Simulation summary

With r²SCAN+rVV10, we obtain for amorphous SiBaAlOxNy (Si:Ba:Al = 66:18:16, O:N = 41:59) (remark: a learned potential made the glass) a density of 3.532 g/cm³, a Young's modulus of 127 GPa, a mean coordination of the cations of 4.66, a mean bond length of 2.073 Å and a formation energy of -1.92 eV/atom.
With a learned potential, we obtain for amorphous La51Si49 oxynitride with 33% N a density of 4.882 g/cm³, a number density of 68.26 atoms/nm³ and a mean coordination of the cations of 5.597.
With r²SCAN with HSE06's shift, we obtain for amorphous B0.63Si0.2Mg0.17O1.515 (remark: a learned potential made the glass) a calculated Tauc gap of 7.24 eV and a refractive index at 633 nm of 1.501.
Calculations on amorphous As0.27Sb0.06Te0.509S0.161 with HSE (remark: a learned potential made the glass) yield a calculated gap without tail states of 1.47 eV.
Calculations on amorphous In0.61Zn0.24Sn0.1Hf0.05O1.455 with r²SCAN (remark: a learned potential made the glass) yield a static dielectric constant of 16.4.
Calculations on amorphous SiCaSrBOxNy (Si:Ca:Sr:B = 54:20:16:10, O:N = 72:28) with r²SCAN+rVV10 (remark: a learned potential made the glass) yield a mean bond length of 2.080 Å and a formation energy of -2.55 eV/atom.
With r²SCAN with HSE06's shift, we obtain for amorphous SiCaOxNy (Si:Ca = 56:44, O:N = 82:18) (remark: a learned potential made the glass) a calculated Tauc gap of 5.75 eV and a refractive index at 633 nm of 1.712.
With r²SCAN with HSE06's shift, we obtain for amorphous Zn66Sn25Al9 oxide (remark: a learned potential made the glass) a refractive index at 633 nm of 2.019.
With HSE, we obtain for amorphous Ge0.24As0.24Se0.52 (remark: a learned potential made the glass) a calculated gap without tail states of 2.12 eV.
With r²SCAN+rVV10, we obtain for amorphous Sn0.42Ga0.29In0.15Zn0.14O1.64 (remark: a learned potential made the glass) a density of 6.276 g/cm³, a Young's modulus of 128 GPa, a mean coordination of the cations of 5.37, a mean bond length of 2.033 Å and a formation energy of -1.82 eV/atom.
With r²SCAN with HSE06's shift, we obtain for amorphous Ge0.13Sb0.08Te0.2Se0.59 (remark: a learned potential made the glass; this method failed a lab check: Tauc gap, between like materials) a calculated Tauc gap of 1.24 eV.
Calculations on amorphous In0.4Al0.38Sn0.22O1.61 with r²SCAN with HSE06's shift (remark: a learned potential made the glass) yield a calculated Tauc gap of 2.79 eV and a refractive index at 633 nm of 1.945.
With r²SCAN+rVV10, we obtain for amorphous Si0.29Sb0.22Te0.49 (remark: a learned potential made the glass) a density of 4.829 g/cm³, a Young's modulus of 22.5 GPa, a mean coordination of 2.85, a mean bond length of 2.632 Å and a formation energy of 0.0427 eV/atom.
Calculations on amorphous Si0.66Mg0.26La0.08O1.7 with r²SCAN (remark: a learned potential made the glass) yield a static dielectric constant of 6.54.
With r²SCAN+rVV10, we obtain for amorphous Ga0.52Zn0.48O1.26 (remark: a learned potential made the glass) a density of 5.268 g/cm³, a Young's modulus of 98.2 GPa, a mean coordination of the cations of 4.39, a mean bond length of 1.934 Å and a formation energy of -1.80 eV/atom.
With r²SCAN with HSE06's shift, we obtain for amorphous In0.15Sb0.27Se0.58 (remark: a learned potential made the glass; this method failed a lab check: Tauc gap, between like materials) a calculated Tauc gap of 1.26 eV.
With r²SCAN, we obtain for amorphous Sn0.78Zn0.15Ga0.07O1.815 (remark: a learned potential made the glass) a static dielectric constant of 14.1.
With r²SCAN, we obtain for amorphous Co–Fe–Zr (40 at.% Co, 40 at.% Fe and 20 at.% Zr) (remark: a learned potential made the glass) a density of 7.839 g/cm³, a mean coordination of 12.5, a mean bond length of 2.684 Å and a formation energy of -0.0221 eV/atom.
Calculations on amorphous H-Si-B (40 at.% Si and 15 at.% B, balance H, ρ = 2.130 g/cm³) with r²SCAN+rVV10 (remark: a learned potential made the glass) yield a Young's modulus of 99.6 GPa, a mean coordination of 4.44, a mean bond length of 2.161 Å, a formation energy of 0.223 eV/atom and a pressure of 8.3 GPa.
With r²SCAN, we obtain for amorphous Ge0.59Ba0.41O1.59 (remark: a learned potential made the glass) a static dielectric constant of 11.1.
With r²SCAN with HSE06's shift, we obtain for amorphous Zr0.63Y0.3Si0.07O1.85 (remark: a learned potential made the glass) a calculated Tauc gap of 5.21 eV and a refractive index at 633 nm of 2.086.
With r²SCAN with HSE06's shift, we obtain for amorphous Si0.88Li0.12O1.82 (remark: a learned potential made the glass) a calculated Tauc gap of 7.45 eV and a refractive index at 633 nm of 1.492.
With r²SCAN with HSE06's shift, we obtain for amorphous Sb28Ge13Se59 (remark: a learned potential made the glass) a refractive index at 1550 nm of 3.122.
Calculations on amorphous Sn0.65Ga0.29In0.06O1.82 with r²SCAN+rVV10 (remark: a learned potential made the glass) yield a density of 6.396 g/cm³, a Young's modulus of 138 GPa, a mean coordination of the cations of 5.60, a mean bond length of 2.037 Å and a formation energy of -1.82 eV/atom.
Calculations on amorphous Al47Hf20Zr19Si14 oxide with r²SCAN (remark: a learned potential made the glass) yield a static dielectric constant of 12.2.
Calculations on amorphous AlSiOxNy (Al:Si = 51:49, O:N = 68:32) with r²SCAN+rVV10 (remark: a learned potential made the glass) yield a density of 2.947 g/cm³, a Young's modulus of 150 GPa, a mean coordination of the cations of 4.19, a mean bond length of 1.764 Å and a formation energy of -2.39 eV/atom.
Calculations on amorphous Si0.52Sr0.3Y0.18O1.61 with r²SCAN (remark: a learned potential made the glass) yield a formation energy of -3.234 eV/atom.
With r²SCAN, we obtain for amorphous Co0.59Fe0.3P0.11 (remark: a learned potential made the glass) a density of 8.078 g/cm³, a mean coordination of 12.5, a mean bond length of 2.528 Å and a formation energy of -0.0423 eV/atom.
Calculations on amorphous Si0.66Na0.34O1.49 with r²SCAN (remark: a learned potential made the glass) yield a static dielectric constant of 5.41.
Calculations on amorphous Ge0.49Sb0.18Se0.33 with r²SCAN+rVV10 (remark: a learned potential made the glass) yield a density of 5.142 g/cm³, a Young's modulus of 38.6 GPa, a mean coordination of 3.24, a mean bond length of 2.557 Å and a formation energy of -0.00995 eV/atom.
Calculations on amorphous Hf0.54Sr0.32Nb0.14O1.75 with r²SCAN with HSE06's shift (remark: a learned potential made the glass) yield a calculated Tauc gap of 4.87 eV and a refractive index at 633 nm of 1.979.
With r²SCAN+rVV10, we obtain for amorphous Si0.39Te0.54Se0.07 (remark: a learned potential made the glass) a density of 4.071 g/cm³, a Young's modulus of 18.3 GPa, a mean coordination of 2.78, a mean bond length of 2.491 Å and a formation energy of -0.0167 eV/atom.